Calculated properties

When Y3In3AlGaN8 (Cm) is calculated with r2SCAN (remark: doubtful: it includes the strain energy of another functional's geometry), the enthalpy of formation is -0.79 eV/atom.
We ran PBEsol on beta1-NiZn (remark: doubtful: it includes the strain energy of another functional's geometry) and found that its enthalpy of formation is -0.26 eV/atom.